Computed values

In2AsP (P3m1) was studied in r2SCAN+rVV10, where its net magnetization equals 0.00 μB/atom. BeSi2S (R3m) was studied in DFT-r2SCAN, where its net magnetization equals 0.00 μB/atom.